Compound	System	Method	Remark	Result
α-quartz SiO2(0001) with 9.7 F per nm²	etch step (*O)2SiF2 + CF4(g) → (*O)SiF3 + *OCF3 (CF4 breaking the Si-O back bond), 1.44 nm² cell	HSE06-D3(BJ)//r2SCAN+rVV10 with a CCSD(T) cluster correction	r2SCAN+rVV10 missed its lab check on barriers	activation barrier (from the adsorbed state) 4.25 eV; transition-state energy (relative to the separated reactants) 4.12 eV; reverse barrier 2.47 eV; overall barrier (largest rise from any state to a later one) 4.25 eV
Cu (111), bare	reaction [C2F3O2]* + Hf(NMe2)4 → NMe2* + [C2F3O2]Hf(NMe2)3* (Hf(NMe2)4 = tetrakis(dimethylamido)hafnium) at a full inhibitor layer of CF3COOH (bound by CF3COOH → C2O2F3* + ½ H2; 6.1 per nm²), 1.48 nm² supercell	optB88-vdW//r2SCAN+rVV10	not checked against measurements; a lower path may exist; from a constrained structure, not a true saddle; the adsorbed precursor is ionized, so this holds only at about one per cell	activation barrier (from the adsorbed state) 5.12 eV